Computed values

Formula, Symmetry, System, Functional, Remark, Frequency of the lowest Γ-point optical mode (negative values denote imaginary frequencies) [cm⁻¹]
Ga₄PAs₂Sb, Pmm2, -, r²SCAN, -, 62.93
Mn2SbCd, P-6m2, -, PET-OMat-S (machine-learned potential), -, 65.89
ZrTi₃NbN₅, I4mm, -, MACE-MPA-0 (machine-learned potential), -, 92.43
Sc₃AlN₄, P4/mmm, uniaxial [110] strain of -1.2%, PBEsol, doubtful, -142.3
HgZnSTe, R3m, under 4 GPa pressure, PBE, -, 27.62
chalcopyrite MgSiN₂, -, "(001) biaxial strain, ε_∥ = -3.6%, ε_⊥ = 0", PBEsol, -, 313.9
In₂PAs, P-4m2, "+1.2% shear, axes [110] and [001]", RPBE, -, 59.06
TiW, Cmmm, uniaxial [001] strain of +3.6%, PET-MAD-S 1.6 (machine-learned potential), -, 132.4
Mg₂CdZnO₄, P3m1, "(11-20) biaxial strain, ε_∥ = +2%, ε_⊥ = 0", PET-OMat-S (machine-learned potential), -, 60.15
h-MgO, P6₃/mmc, under 8 GPa pressure, PBEsol, -, 294.9
LiSbS₂, R-3m, fixed LiSbSe₂ cell, PBEsol, -, -99.53
ZrTi₂PtSi₄, Pm, -, PET-OMat-S (machine-learned potential), -, 58.37